First-principles data

compound & space group & theory & magnetization M [μ_B/atom] \\
\hline
Mn₂₃GeF₄₈ & P1 & r²SCAN+U & 0.07 \\